Calculated properties

Q: What does PBE0-D3(BJ)//ωB97X-D3(BJ) give for the gas-phase ligand exchange IrF6 + SiH2Cl2 → IrClF5 + SiH2ClF (remark: not checked against measurements; DFT didn't confirm the whole path; strong spin-orbit coupling is left out)?
A: The transition-state enthalpy at 298 K (relative to the separated reactants, quartet path, step 2 of 2) is 98.0 kJ/mol.

Task: estimate the r2SCAN-D4//ωB97X-D3(BJ) result for the vapor-phase ligand metathesis of NbCl5 with AlH3 giving NbHCl4 and AlH2Cl (remark: not checked against measurements).
Answer: transition-state enthalpy at 298 K (relative to the separated reactants, singlet path, step 2 of 2) -100.7 kJ/mol

Task: estimate the PW6B95-D3(BJ)//ωB97X-D3(BJ) result for the gas-phase ligand exchange BCl3 + Al(N(CH3)2)3 → BCl2N(CH3)2 + Al(N(CH3)2)2Cl (remark: not checked against measurements).
Answer: transition-state enthalpy at 298 K (relative to the separated reactants, singlet path, step 2 of 2) -171.6 kJ/mol

Task: estimate the PBE0-D3(BJ)//ωB97X-D3(BJ) result for the gas-phase oxidative addition RhCp + SiH2Cl2 → Rh(SiH2Cl)CpCl (remark: the same calculation in ωB97M-V missed its lab check on activation energies).
Answer: transition-state enthalpy at 298 K (relative to the separated reactants, singlet path, step 2 of 2) -127.2 kJ/mol

Task: estimate the PW6B95-D3(BJ)//ωB97X-D3(BJ) result for the gas-phase protolysis Rh(CH2CHCH2)(CO)2 + HI → RhI(CO)2 + CH3CHCH2 (remark: the same calculation in ωB97M-V missed its lab check on activation energies).
Answer: transition-state enthalpy at 298 K (relative to the separated reactants, singlet path, step 2 of 2) 25.3 kJ/mol

Q: What does r2SCAN-D4//ωB97X-D3(BJ) give for the gas-phase reaction MoO2Br2 + Si(OCH3)(OSiH3)3 → MoO2(CH3O)Br + SiBr(OSiH3)3 (second reactant: a molecular model of a methoxy group; surface modeled: silica) (remark: not checked against measurements; part of the path wasn't followed, so the barrier may be higher)?
A: The transition-state enthalpy at 298 K (relative to the separated reactants, singlet path) is 70.6 kJ/mol.

Task: estimate the PBE0-D3(BJ)//ωB97X-D3(BJ) result for gas-phase H2 activation by Pt(PF3)3 through oxidative addition to yield PtH2(PF3)3 (remark: the same calculation in ωB97M-V missed its lab check on activation energies; part of the path wasn't followed, so the barrier may be higher).
Answer: transition-state enthalpy at 298 K (relative to the separated reactants, singlet path, step 2 of 2) 17.1 kJ/mol

Task: estimate the PBE0-D3(BJ)//ωB97X-D3(BJ) result for the addition MoO2I2(g) + HCHO(g) → Mo(HCOO)(OH)I2(g) (remark: not checked against measurements).
Answer: transition-state enthalpy at 298 K (relative to the separated reactants, singlet path, step 2 of 2) 185.0 kJ/mol

Task: estimate the ωB97M-V//ωB97X-D3(BJ) result for the vapor-phase ligand metathesis of SiCl4 with AlH(CH3)2 giving SiHCl3 and Al(CH3)2Cl (remark: not checked against measurements).
Answer: transition-state enthalpy at 298 K (relative to the separated reactants, singlet path, step 1 of 2) -1.6 kJ/mol

Q: What does PW6B95-D3(BJ)//ωB97X-D3(BJ) give for the gas-phase ligand exchange Pt(CH3)3Cp + AlH3 → PtH(CH3)3 + AlH2Cp (remark: not checked against measurements; one step's saddle wasn't found in DFT)?
A: The transition-state enthalpy at 298 K (relative to the separated reactants, singlet path, step 1 of 2) is -3.6 kJ/mol.

Q: What does r2SCAN-D4//ωB97X-D3(BJ) give for the gas-phase silylation MoO2Br2 + Si2H6 → MoO2(SiH3)Br + SiH3Br (remark: not checked against measurements; DFT didn't confirm the whole path; part of the path wasn't followed, so the barrier may be higher)?
A: The transition-state enthalpy at 298 K (relative to the separated reactants, singlet path) is 133.7 kJ/mol.

Q: What does r2SCAN-D4//ωB97X-D3(BJ) give for the gas-phase silylation WH2Cp2 + SiH4 → WH2(SiH3)Cp + CpH (remark: not checked against measurements; strong spin-orbit coupling is left out)?
A: The transition-state enthalpy at 298 K (relative to the separated reactants, singlet path, step 2 of 2) is 139.4 kJ/mol.

Task: estimate the r2SCAN-D4//ωB97X-D3(BJ) result for the vapor-phase ligand metathesis of SiF4 with Al(CH3)2Cl giving SiClF3 and Al(CH3)2F (remark: not checked against measurements).
Answer: transition-state enthalpy at 298 K (relative to the separated reactants, singlet path, step 2 of 2) 8.8 kJ/mol

Task: estimate the PBE0-D3(BJ)//ωB97X-D3(BJ) result for the insertion reaction AlF3 + SiH2 → Al(SiH2F)F2 in the gas phase (remark: the same calculation in ωB97M-V missed its lab check on activation energies).
Answer: transition-state enthalpy at 298 K (relative to the separated reactants, singlet path, step 2 of 2) -151.0 kJ/mol

Q: What does PBE0-D3(BJ)//ωB97X-D3(BJ) (ωB97X-V for some structures) give for the gas-phase oxidative addition Ru(PhEt) + H2 → RuH2(PhEt) (PhEt: ethylbenzene) (remark: the same calculation in ωB97M-V missed its lab check on activation energies; DFT didn't confirm the whole path)?
A: The transition-state enthalpy at 298 K (relative to the separated reactants, triplet path, step 2 of 2) is -67.1 kJ/mol.

Task: estimate the ωB97M-V//ωB97X-D3(BJ) result for the gas-phase reaction SiCl(CH3)3 + Si(NH2)4 → Si(CH3)3(NHSi(NH2)3) + HCl (second reactant: a molecular model of an amino group; surface modeled: silicon nitride) (remark: not checked against measurements).
Answer: transition-state enthalpy at 298 K (relative to the separated reactants, singlet path, step 2 of 2) 6.6 kJ/mol

Task: estimate the r2SCAN-D4//ωB97X-D3(BJ) result for the gas-phase oxidative addition RhCp + CH4 → RhH(CH3)Cp (remark: the same calculation in ωB97M-V missed its lab check on activation energies).
Answer: transition-state enthalpy at 298 K (relative to the separated reactants, singlet path, step 2 of 2) -19.0 kJ/mol

Q: What does PW6B95-D3(BJ)//ωB97X-D3(BJ) give for the gas-phase reaction Hf(CH3O)3Cp + Si(NH2)4 → Hf(CH3O)2(NH2)Cp + Si(NH2)3(OCH3) (second reactant: a molecular model of an amino group; surface modeled: silicon nitride) (remark: not checked against measurements; another of the model's groups binds in the highest saddle, which may lie too low)?
A: The transition-state enthalpy at 298 K (relative to the separated reactants, singlet path, step 1 of 2) is -62.1 kJ/mol.

Q: What does PW6B95-D3(BJ)//ωB97X-D3(BJ) give for the gas-phase oxidative addition Mo(CH2CHCH2)Cp(CO) + SiH2Cl2 → MoH(CH2CHCH2)(SiHCl2)Cp(CO) (remark: the same calculation in ωB97M-V missed its lab check on activation energies)?
A: The transition-state enthalpy at 298 K (relative to the separated reactants, singlet path, step 2 of 2) is -1.5 kJ/mol.

Task: estimate the CCSD(T)//ωB97X-D3(BJ) result for gas-phase H2 activation by RhH(CO)3 through oxidative addition to yield RhH3(CO)3 (remark: the same calculation in ωB97M-V missed its lab check on activation energies; a lower saddle may exist; its basis overbinds saddles with such heavy atoms, so the barrier is probably too low).
Answer: transition-state enthalpy at 298 K (relative to the separated reactants, singlet path, step 1 of 2) 1.0 kJ/mol

Q: What does PW6B95-D3(BJ)//ωB97X-D3(BJ) give for the gas-phase reaction HfCp2Cl2 + HOSiH2OSiH2OH → Hf(OSiH2OSiH2OH)CpCl2 + CpH (path: direct proton transfer from the second OH; second reactant: a molecular model of a pair of neighbouring silanols; surface modeled: silica) (remark: not checked against measurements; part of the path wasn't followed, so the barrier may be higher; a far lower saddle may exist)?
A: The transition-state enthalpy at 298 K (relative to the separated reactants, singlet path, step 2 of 2) is 19.0 kJ/mol.

Q: What does PBE0-D3(BJ)//ωB97X-D3(BJ) give for the gas-phase ligand exchange Cu(P(CH3)3)(acac) + AlH3 → CuH(P(CH3)3) + AlH2(acac) (acac: acetylacetonate) (remark: not checked against measurements)?
A: The transition-state enthalpy at 298 K (relative to the separated reactants, singlet path, step 2 of 2) is -165.7 kJ/mol.

Q: What does PW6B95-D3(BJ)//ωB97X-D3(BJ) give for the gas-phase ligand exchange Cu(acac)2 + AlH(CH3)2 → CuH(acac) + Al(acac)(CH3)2 (acac: acetylacetonate) (remark: not checked against measurements)?
A: The transition-state enthalpy at 298 K (relative to the separated reactants, doublet path, step 2 of 2) is -116.3 kJ/mol.

Q: What does PW6B95-D3(BJ)//ωB97X-D3(BJ) give for the gas-phase oxidative addition Ni(CO)3 + HI → NiHI(CO)3 (remark: the same calculation in ωB97M-V missed its lab check on activation energies; one step's saddle wasn't found in DFT)?
A: The transition-state enthalpy at 298 K (relative to the separated reactants, singlet path, step 2 of 2) is 10.6 kJ/mol.